ωB97M-V/SMD//B3LYP-D4 run on INT2 structure on the aqueous-phase pathway for Si–Ge scission of SiH2(OH)-Ge(GeH3)3 (a molecular model of SiGe) by the HF2⁻ anion, 3 further explicit waters, etchant at 1 mol/L, associative path; at this point: with the bond broken and a new group on the center finished: net atomic charge of the silicon centre from intrinsic atomic orbitals = 1.44 e, IAO charge on the leaving Ge = -0.43 e, Wiberg bond order (WBO) of the new silicon–fluorine bond = 0.61
rev-vdW-DF2//r2SCAN+rVV10 run on 2×1-reconstructed Si(100) with both atoms of each dimer terminated by one H apiece, TiBr4 adsorbed, surface cell area 1.18 nm² (remark: not checked against measurements) finished: energy change on adsorption of the intact molecule (negative if bound) = -0.38 eV
RPBE//rev-vdW-DF2 run on SiHN(C(CH3)(NCH(CH3)2))(CH(CH3)2)* on Co/Si-terminated CoSi2(110) (remark: the same calculation in rev-vdW-DF2 missed its lab check) finished: formation energy referenced to gas-phase CH4, NH3, SiH4 and H2 = 8.66 eV
HSE06 on r2SCAN+rVV10 geometries run on perovskite SrTiO3 with 1 Zr for Ti in 8 formula units, stress-free, space group R3 (remark: not checked against measurements) finished: calculated bandgap energy = 3.8 eV
BEEF-vdW on rev-vdW-DF2 geometries run on bare Mo(110) substrate, ordered monolayer of the carboxylic acid C19H38O2 (R-COOH → RCOO* + ½ H2, R = octadecyl), 4.77 molecules/nm², 1 per cell (remark: this kind of calculation missed its lab check; such changes were mostly too negative; a carboxylate has bent over, and binds through its carbon too) finished: ΔWF upon coating = -0.72 eV
rev-vdW-DF2 run on CH2CCH2 on Si-terminated tetragonal WSi2(112) (remark: this method missed its lab check on binding energies) finished: free energy of adsorption with harmonic vibrational contributions at 200 °C and 10 Pa = -0.65 eV, free energy of adsorption with harmonic vibrational contributions at 300 °C and 10 Pa = -0.37 eV, free energy of adsorption with harmonic vibrational contributions at 400 °C and 10 Pa = -0.09 eV
ωB97M(2)//PBE0-D3(BJ) run on the gas-phase reaction Mo(NMe2)6 + NH3 → Mo(NH2)(NMe2)5 + HNMe2 (remark: not checked against measurements; the barrier from the reactants' complex may be much higher) finished: ΔH‡ (298 K), one step, relative to separated reactants = 263.0 kJ/mol
PBE0-D3(BJ)/SMD//B3LYP-D4 run on the aqueous cleavage of the Si-O bond of Si(CH3)(OH)2-OSiH3 (a cluster model of a low-k organosilicate) by HF2⁻, 3 further explicit waters, etchant at 1 mol/L, associative path (remark: this method missed its lab check) finished: G_rel of the reactant complex (RC) at 25 °C, with the infinitely separated reactants set to zero = 10.6 kJ/mol, G(TS1) − G(separated reactants) for Si–F bond formation with H transfer at 25 °C = 62.1 kJ/mol, ΔGIM relative to the sum of the isolated reactants (adduct intermediate, T = 25 °C) = 52.5 kJ/mol, free energy of the second transition state (Si–O bond breaking and hydrogen transfer) with respect to the isolated reactants at 25 °C = 57.2 kJ/mol, relative free energy of the product complex (PC) at 25 °C, with the sum of the isolated reactants set to zero = 6.6 kJ/mol
HSE06 on r2SCAN+rVV10 geometries run on Ti-doped m-ZrO2 (P21/c), 6.25 cat% Ti, on a (111) polar-phase template at +1% epitaxial strain, in its own energetically favored orientation, one Zr30Ti2O64 quasirandom configuration (remark: not checked against measurements) finished: calculated bandgap energy (counting any defect levels) = 4.9 eV
RPBE on r2SCAN geometries run on amorphous HfO2 with 6.7 OH per nm², then modified (OH replaced by F: 0.8 per nm²), recoil ejection of HfF from the surface, 1.19 nm² cell, 0 K, initial velocity along the outward normal given to the whole HfF unit, which is anchored by 6 Hf-O bonds and whose Hf sits 1.67 Å below the top atom (remark: not checked against measurements; a learned potential made the glass) finished: single-point removal energy of neutral HfF with no geometry optimization = 17.86 eV
r2SCAN run on CuAl2 in I4/mcm, O trapped at a vacancy of Al, O next to 3 Al finished: nearest O–Al separation = 1.81 Å, O distance to the closest unrelaxed Al site (occupied sites only) = 1.69 Å, distance from O to the nearest Al vacancy = 2.0 Å
HSE06 run on o-Hf0.5Zr0.5O2(100) on a-SiO2, O atom (bonded to 2 Zr at 2.03 to 2.09 Å and 1 Hf at 2.23 Å; 2.2 Å from the defect's centre; 2.8 Å into the orthorhombic Hf0.5Zr0.5O2 from the interface) at an O vacancy (charge +2; 1.8 Å into the orthorhombic Hf0.5Zr0.5O2 from the interface) in a stack (remark: one small model of the interface; the alloy is an ordered stand-in) finished: q_O (IAO, ground state) = -0.79 e
r2SCAN+rVV10 run on ZrO2 (Pca2₁), biaxial strain 0% in the (001) film plane, domain-wall-free switching through Pbcm with oxygen anions penetrating the cation planes finished: average anion displacement during polarization switching, measured against the cations = 0.694 Å, effective charge of an anion over its travel = -2.02 e
harmonic transition-state theory on r2SCAN+rVV10//rev-vdW-DF2 run on Ta(NH2)Cl4* dissociation to Ta(NH2)Cl3* + Cl* over ε-TaN(10-11) with N termination (remark: the same calculation in rev-vdW-DF2 missed its lab check on barriers; a bond is so stretched that an adsorbate may be little more than its pieces) finished: log10 kf(200 °C) in s⁻¹ = 12.0, log10 kf(300 °C) in s⁻¹ = 12.1, log10 kf(400 °C) in s⁻¹ = 12.1
ωB97M-V//ωB97X-D3(BJ) run on removal of one neutral bromine atom from a free, rearranged FeOBr2⁺ ion to leave FeOBr⁺ (remark: not checked against measurements) finished: dissociation energy at 0 K = 2.44 eV
HSE06 (partly with r2SCAN force constants) + T-matrix and Boltzmann transport run on zinc-blende boron nitride, P substituting for B, N_defect = 1e20 cm^-3, charge state +2, free-carrier scattering omitted (remark: the same calculation in r2SCAN missed its lab check on dopants that give free carriers; the defect's scattering is probably a little low) finished: thermal conductivity (lattice part, 200 K) = 1090 W/m·K, thermal conductivity (lattice part, 400 K) = 415 W/m·K, thermal conductivity (lattice part, 600 K) = 318 W/m·K
r2SCAN + one-dimensional multiphonon theory with HSE06 coupling run on wurtzite gallium mononitride, Sc substituting for Ga adjacent to the Ga vacancy, net spin moment: 2 μB for charge -1, 1 μB for charge -2 (remark: such values missed their lab check badly, and real capture can be far faster) finished: σn(T = 300 K) for direct multiphonon capture of an electron at a defect of charge -1 = 2.2e-21 cm²
rev-vdW-DF2 run on the reaction acac* + H2O* → Hacac* + OH* on Ir(111), Hacac: acetylacetone (enol), acac: acetylacetonate finished: O-H bond length in the transition state (breaking bond) = 1.35 Å, d(O–H) at the transition state for the incipient bond = 1.13 Å, magnitude of the imaginary frequency at the transition state in the rigid-slab approximation = 375 cm⁻¹, total net Bader charge of the adsorbed species in the TS geometry = -0.70 e, ΔE_ZPE‡ for the forward reaction = -0.06 eV
scalar-relativistic r2SCAN run on isolated neutral Na–As atom pair, lowest electronic state found, interaction energy divided by the bare nuclear Coulomb repulsion (remark: not checked against measurements) finished: Coulomb screening function at an internuclear distance of 0.5 Å = 0.0702, Coulomb screening function at an internuclear distance of 0.6 Å = 0.0497, Coulomb screening function at an internuclear distance of 0.7 Å = 0.0346, Coulomb screening function at an internuclear distance of 0.8 Å = 0.0235, Coulomb screening function at an internuclear distance of 0.9 Å = 0.0160, Coulomb screening function at an internuclear distance of 1 Å = 0.0112
HSE06 ΔSCF on r2SCAN+rVV10 geometries run on bare amorphous InGaZnO4 substrate, C atom (bonded to H and 2 C; one of 6 alike) of intact adsorbed MgCp2, surface coverage 0.86 nm⁻² (remark: its lab check passed, but had no case like this; one small patch, and a learned potential made the glass; partly dissociated, with a bond stretched by over 18%; at best metastable, as a reacted form is lower) finished: C 1s BE (vs. E_vac of the adsorbate-free surface, one-point calibration to experiment) = 289.60 eV
HSE06 run on wurtzite BeO in P63mc, interstitial Mo (remark: a lower state may be missing; less sure for a partly filled d or f shell; an unsure finite-size correction; the carriers may be the host's own; a charge may not be stable; the host's gap may be too narrow; the guest may have taken a host atom's site; this method missed its lab check) finished: (5+/4+) thermodynamic transition level above the valence band edge = 0.48 eV, (5+/4+) thermodynamic transition level below the conduction band edge = 9.09 eV
r2SCAN+rVV10 with PBEsol's Born charges and ε∞ run on MgO in the B1 (NaCl) phase, (001) film clamped to the lattice of NbN, space group I4/mmm, pseudocubic axes a ≤ b, single domain at 0 K and fixed strain (remark: not checked against measurements; r2SCAN+rVV10 misses the rise in permittivity seen in real (Be,Mg)O films) finished: out-of-plane dielectric constant between fields of ±1 MV/cm = 6.74, change in out-of-plane polarization from 0 to 1 MV/cm = 0.51 μC/cm2, out-of-plane energy storage density at 1 MV/cm = 0.25 J/cm³
PBEsol on r2SCAN+rVV10 geometries run on (001)-stacked superlattice of perovskite-structured SrTiO3 and LaAlO3, P4bm phase, stress-free 1/1 cation-layer sequence, a ≤ b along the pseudocubic axes (remark: this method missed its lab check) finished: ε∞ along a = 5.42, ε∞ along b = 5.42, cc component of the high-frequency dielectric tensor ε∞ = 5.24
RPBE//r2SCAN+rVV10 run on (0001)-oriented β-Si3N4 covered by NH2 and NH species at respective areal densities of 6.0 and 6.0 per nm², etch step (*N)2(*NH)SiCl + HF(g) → (*N)2(*NH)SiF + HCl(g) (HF replacing Cl), cell area 1.50 nm² (remark: r2SCAN+rVV10 missed its lab check on barriers) finished: E(TS) − E(adsorbed reactants) = 1.31 eV, energy of the transition state with respect to the infinitely separated reactants = 1.05 eV, E(TS) − E(adsorbed products) = 1.80 eV
r2SCAN-D4//ωB97X-D3(BJ) run on gas-phase electron-impact dissociative ionization MoSCl3 + e⁻ → Cl⁺ + MoSCl2 + 2e⁻ (remark: not checked against measurements) finished: 0 K thermochemical limit for the reaction = 16.62 eV
optB86b-vdW run on antiparallel SnS2 homobilayer switching from AbC AcB to AbC BaC stacking by interlayer sliding, stacking notation starts at the bottom, capitals mark anions (remark: not checked against measurements; sensitive to the choice of valence shells) finished: shear domain wall energy γDW from the Frenkel-Kontorova model = 0.753 eV/nm, formation energy of a tensile domain wall within the FK model = 1.220 eV/nm, FK-model width of a tensile domain boundary = 5.64 nm
r2SCAN + transition-state theory with a kT/h prefactor run on In dangling bond (back-bonded to two P and one O) near the Al2O3/In-terminated InP(001) interface, 0.5 Å into the InP from interface 1, the upper cation-terminated (001) face of InP against Al2O3, total charge +1, reaction: In-H + H in a bond of the channel → bare In + H2 (remark: one path at one site in one model; the bonds that change differ from those named; an end point may not be fully relaxed; the path dips below its start; not checked against measurements) finished: base-10 logarithm of the zero-point-corrected forward rate in s⁻¹ at 125 °C = -0.3, base-10 logarithm of the zero-point-corrected forward rate in s⁻¹ at 400 °C = 5.3
transition-state theory on HSE06-D3(BJ)//r2SCAN+rVV10 (no better than guessing on published processes) run on Cu2O(100) (native Cu oxide model, 5.6 bridging OH/nm²) vs. a-SiO2 (4.1 OH/nm²), initial uptake of HfCl4 after the inhibitor ethanol (100 Pa; a layer with a one-molecule gap in each cell wherever it stays), p_precursor = 10 Pa (remark: r2SCAN+rVV10 missed its lab check on sticking probabilities; first steps on ideal surfaces, not a film's selectivity; one patch of a glass that a learned potential made; the limits are for a further step that takes 1 s or no time; the slab has a lower form; this approach missed its lab check on selectivity; uptake on oxidised Cu may be too low) finished: lower end of the estimated range of log10 of the oxidised Cu versus SiO2 uptake-rate ratio at 150 °C = -1.7, lower end of the estimated range of log10 of the oxidised Cu versus SiO2 uptake-rate ratio at 250 °C = -2.2, lower end of the estimated range of log10 of the oxidised Cu versus SiO2 uptake-rate ratio at 350 °C = -2.5, upper limit of log10 of the uptake rate on oxidized Cu over that on SiO2 at 150 °C = 0.0, upper limit of log10 of the uptake rate on oxidized Cu over that on SiO2 at 250 °C = 0.0, upper limit of log10 of the uptake rate on oxidized Cu over that on SiO2 at 350 °C = 0.0
r2SCAN+rVV10 run on clean ruthenium (0001) surface, inhibitor layer of butanoic acid (bound by nPrCOOH → C4H7O2* + ½ H2), surface cell area 1.57 nm², 0.6 molecules nm⁻² finished: vacuum level relative to the Fermi level, E_vac − EF = 4.62 eV
r2SCAN+rVV10 + transition-state theory with a kT/h prefactor run on O vacancy in the near-interface region of amorphous SiO2 on a single MoS2 layer, 2.5 Å into the amorphous SiO2 from interface 1, total charge +1, reaction: Si-H-Si → Si-Si + H on a nearby anion (remark: one path at one site in one model; may include a change elsewhere in the stack; the products have a lower arrangement; not checked against measurements) finished: log10 kr (s⁻¹, ZPE-corrected, T = 125 °C) = -11.1, log10 kr (s⁻¹, ZPE-corrected, T = 400 °C) = -1.0
LAK on r2SCAN geometries run on amorphous ternary oxide containing indium and zinc in a mole ratio of 1 to 2, Zn atom (bonded to 5 O; 3.62 Å from the defect) at interstitial H (charge -1; as H on metal; nearest metals In at 1.9 Å, In at 1.9 Å, In at 3.1 Å, Zn at 3.1 Å and Zn at 3.2 Å) (remark: such values missed their lab check; a learned potential made the glass; usually not the lowest form at this charge) finished: ⁶⁷Zn NMR quadrupolar coupling parameter C_Q = 12.6 MHz
HSE06 run on a-InGaZnO (In:Ga:Zn = 2:1:1), O vacancy holding one H (charge 0; as H on metal; the missing O was bonded to 1 In, 1 Ga and 1 Zn; nearest metals Zn at 2.0 Å, Ga at 2.2 Å, In at 2.2 Å, Ga at 3.0 Å and Zn at 3.5 Å) (remark: not checked against measurements; a learned potential made the glass; the structure isn't a minimum in HSE06; it may ionize in a larger cell) finished: energy with respect to the mean of the two adjacent charge states (positive means this state is never stable) = 1.80 eV